Simulation summary

We ran HSE06 on Cs5Br4Cl [No. 71] and found that its calculated band gap is 5.60 eV.
We ran HSE06 on Pr2Be2GeO7 [No. 113] (remark: 4f levels left out) and found that its calculated band gap is 6.09 eV.
We ran r2SCAN+U on VSi2O6 [No. 61] and found that its average electron effective mass is 14.00 m_e.
When BaLa2Te4 [No. 62] is calculated with r2SCAN+rVV10, the avg. Bader charge (Ba) is 1.42 e, the avg. Bader charge (La) is 1.74 e and the avg. Bader charge (Te) is -1.22 e.
When Nb2VIr [No. 40] is calculated with r2SCAN, the L* is 85, the CIELAB red-green coordinate a* is -1, the b* (CIELAB color) is 3 and the C* (CIELAB color) is 4.
When Sc2Zn7 [No. 63] is calculated with r2SCAN, the avg. Bader charge (Sc) is 1.48 e and the avg. Bader charge (Zn) is -0.42 e.
We ran r2SCAN on LaY2Ni [No. 123] and found that its Im ε_inter at ħω = 3 eV is 8.5 and its Im ε_inter at ħω = 5 eV is 5.8.
We ran r2SCAN on Ag3(AsF6)F6 [No. 2] and found that its average electron effective mass is 0.69 m_e.
We ran r2SCAN on CsPa2O6 [No. 227] and found that its Im ε_inter at ħω = 3 eV is 0.24 and its Im ε_inter at ħω = 5 eV is 2.7.
When Ag2Au [No. 71] is calculated with r2SCAN, the formation energy from the elements is -0.07 eV per atom.
When cubic ZnIn2S4 [Fd-3m] is calculated with r2SCAN, the avg. Bader charge (Zn) is 1.01 e, the avg. Bader charge (In) is 1.47 e and the avg. Bader charge (S) is -0.99 e.
When C8H18BrLiN2O4 [No. 43] is calculated with r2SCAN+rVV10 shifted to the HSE06 gap, the zero-frequency electronic refractive index is 1.57, the optical permittivity ε_opt is 2.47, the refractive index at 589 nm is 1.59, the long-wavelength birefringence is 0.028, the refractive-index anisotropy at 589 nm is 0.029 and the Abbe no. is 50.
When CsHgPdF5 [No. 74] is calculated with r2SCAN shifted to the HSE06 gap, the na(589 nm) is 1.67, the refractive index nb at 589 nm is 1.74 and the refractive index nc at 589 nm is 1.72.
We ran HSE06 on Rb2MgSiS4 [Fddd] and found that its calculated minimum direct band gap is 4.07 eV and its calculated Eg (with SOC) is 4.07 eV.
We ran r2SCAN+rVV10 on BaAu2GeSe2S2 [No. 5] and found that its first-neighbor distance r(Ge–S) is 2.24 Å, its first-neighbor distance r(Au–S) is 2.33 Å, its first-neighbor distance r(Ge–Se) is 2.38 Å and its first-neighbor distance r(Ba–S) is 3.32 Å.
When CrAsS [No. 198] is calculated with r2SCAN+SOC, the spin-only saturation magnetization μ₀M_s is 0.66 T.
When ScPtGe [P-62m] is calculated with r2SCAN, the formation energy from the elements is -1.10 eV per atom.
We ran r2SCAN on CoPd4Pt5 [No. 123] and found that its density of states at the Fermi level is 1.32 per eV per atom.
We ran r2SCAN on Ni2In-type MnFeGe [P63/mmc] and found that its unscreened Drude plasma energy is 5.17 eV, its lowest unscreened intraband plasma energy over electric-field directions is 4.90 eV, its lowest bulk plasmon energy is 19.27 eV, its Q_LSP (−ε′/ε″) at 633 nm is 0.02, its percentage of solar radiation absorbed by an opaque slab is 43 % and its T_lum (film thickness 10 nm) is 27 %.
We ran r2SCAN on SrMg8Ir4 [No. 139] and found that its incompressibility is 92 GPa.
When Tl4Mo5O17 [P-1] is calculated with r2SCAN, the splitting of the top two valence bands is 0.11 eV.
We ran r2SCAN on La2Fe5Si4 [No. 69] and found that its formation energy from the elements is -0.35 eV per atom.
We ran r2SCAN on Ti4CuGaN2 [P-6m2] and found that its unscreened Drude plasma energy is 3.21 eV, its lowest unscreened intraband plasma energy over electric-field directions is 2.48 eV, its lowest bulk plasmon energy is 15.71 eV, its percentage of solar radiation absorbed by an opaque slab is 44 %, its T_lum (film thickness 10 nm) is 24 % and its width of the hyperbolic frequency range is 0.00 eV.
We ran r2SCAN+rVV10 on C4H14CaN2O7 [P-1] and found that its incompressibility is 17 GPa.